DFT results

Task: estimate the DD-PBE0 on HSE06 geometries result for the hydrogen interstitial adjacent to a missing gallium atom in zinc blende gallium monoarsenide in F-43m (charge 0, spin 1, about Cs symmetry, nucleus: As with 3 Ga at 2.44 to 2.47 Å, 3.68 Å from the atom with the most spin) (remark: the ground state is unsure; rough, as it's sensitive to the k-mesh).
Answer: ⁷⁵As nuclear quadrupole coupling constant 33.8 MHz

Task: estimate the PBEsol on HSE06 geometries result for As on Si's site next to N on O's site in alpha-quartz SiO2 in P3221 (charge +1, spin 1/2, about C1 symmetry, nucleus: As with 3 O at 1.68 Å and 1 N at 1.76 Å, part of the defect, 1.76 Å from the atom with the most spin).
Answer: ⁷⁵As nuclear quadrupole coupling constant -47.8 MHz and spin density integrated over the atom's Voronoi cell 0.003 electrons

Q: What does HSE06 give for As on Si's site next to a vacancy of C in 4H-SiC in P63mc (4H polytype, charge 0, spin 1/2, on the hexagonal site of Si and the quasi-cubic site of C, about Cs symmetry, nucleus: As with 3 C at 1.97 to 2.01 Å, part of the defect, 3.07 Å from the atom with the most spin)?
A: The ⁷⁵As nuclear quadrupole coupling constant is -173 MHz, the asymmetry parameter of the electric-field-gradient (EFG) tensor is 0.05, the spin density integrated over the atom's Voronoi cell is 0.037 electrons, the l = 0 projected spin population in the atom's PAW sphere is 0.001 electrons, the local p-channel spin population (PAW-sphere projection) is -0.001 electrons and the d-orbital spin population in the atom's PAW sphere is 0.007 electrons.

Q: What does r2SCAN on HSE06 geometries give for As on Ga's site in wurtzite GaN in P63mc (charge +1, spin 1/2, about C3v symmetry, nucleus: As with 4 N at 1.91 to 2.16 Å, part of the defect, 2.16 Å from the atom with the most spin) (remark: this charge is never the stable one)?
A: The ⁷⁵As nuclear quadrupole coupling constant is -28.1 MHz and the spin density integrated over the atom's Voronoi cell is 0.190 electrons.

Q: What does r2SCAN on HSE06 geometries give for an arsenic substitutional on nitrogen in β-trisilicon tetranitride (charge -3, spin 1/2, on the N site with 3 Si at a mean 1.74 Å, about C1 symmetry, nucleus: As with 2 Si at 2.28 to 2.33 Å, part of the defect and with the most spin) (remark: this charge is never the stable one)?
A: The ⁷⁵As nuclear quadrupole coupling constant is -86.9 MHz and the spin density integrated over the atom's Voronoi cell is 0.236 electrons.

Q: What does PBEsol on HSE06 geometries give for As on Hf's site in monoclinic HfO2 in P21/c (charge 0, spin 1/2, about C1 symmetry, nucleus: As with 3 O at 1.79 to 1.81 Å, part of the defect and with the most spin) (remark: this charge is never the stable one)?
A: The ⁷⁵As nuclear quadrupole coupling constant is -74.1 MHz and the spin density integrated over the atom's Voronoi cell is 0.300 electrons.

Q: What does r2SCAN on HSE06 geometries give for a lattice vacancy adjacent to a substitutional arsenic dopant in diamond cubic elemental silicon (charge 0, spin 1/2, about Cs symmetry, nucleus: As with 3 Si at 2.40 to 2.41 Å, part of the defect, 3.75 Å from the atom with the most spin)?
A: The ⁷⁵As nuclear quadrupole coupling constant is -89.5 MHz and the spin density integrated over the atom's Voronoi cell is 0.011 electrons.

Q: What does DD-PBE0 on HSE06 geometries give for an arsenic substitutional on oxygen in β-gallium sesquioxide in C2/m (charge 0, spin 1/2, on the O site with 3 Ga at a mean 1.91 Å, about Cs symmetry, nucleus: As with 3 Ga at 2.26 to 2.34 Å, part of the defect and with the most spin) (remark: this charge is never the stable one)?
A: The ⁷⁵As nuclear quadrupole coupling constant is 260 MHz and the spin density integrated over the atom's Voronoi cell is 0.606 electrons.

Task: estimate the HSE06 result for As on C's site next to a vacancy of C in C in Fd-3m (charge 0, spin 1/2, about C2h symmetry, nucleus: As with 6 C at 1.99 to 2.02 Å, part of the defect, 2.01 Å from the atom with the most spin).
Answer: ⁷⁵As nuclear quadrupole coupling constant 58.1 MHz, asymmetry parameter of the electric-field-gradient (EFG) tensor 0.46, spin density integrated over the atom's Voronoi cell -0.011 electrons, l = 0 projected spin population in the atom's PAW sphere -0.011 electrons, local p-channel spin population (PAW-sphere projection) -0.041 electrons and d-orbital spin population in the atom's PAW sphere 0.047 electrons

Q: What does HSE06 give for As on Al's site in α-Al2O3 in R-3c (charge -1, spin 1/2, about C3 symmetry, nucleus: As with 3 O at 1.98 Å, part of the defect and with the most spin)?
A: The ⁷⁵As nuclear quadrupole coupling constant is -384 MHz, the asymmetry parameter of the electric-field-gradient (EFG) tensor is 0.00, the spin density integrated over the atom's Voronoi cell is 0.648 electrons, the l = 0 projected spin population in the atom's PAW sphere is -0.004 electrons, the local p-channel spin population (PAW-sphere projection) is 0.448 electrons and the d-orbital spin population in the atom's PAW sphere is 0.009 electrons.

Q: What does r2SCAN on HSE06 geometries give for an arsenic substitutional on nitrogen in wurtzite aluminium nitride in P6_3mc (charge +1, spin 1/2, about C3v symmetry, nucleus: As with 4 Al at 2.27 to 2.47 Å, part of the defect and with the most spin)?
A: The ⁷⁵As nuclear quadrupole coupling constant is 297 MHz and the spin density integrated over the atom's Voronoi cell is 0.473 electrons.

Q: What does PBEsol on HSE06 geometries give for an arsenic substitutional on zirconium in m-zirconium(IV) oxide (charge 0, spin 1/2, about C1 symmetry, nucleus: As with 4 O at 1.78 to 2.15 Å, part of the defect and with the most spin) (remark: this charge is never the stable one)?
A: The ⁷⁵As nuclear quadrupole coupling constant is -72.8 MHz and the spin density integrated over the atom's Voronoi cell is 0.309 electrons.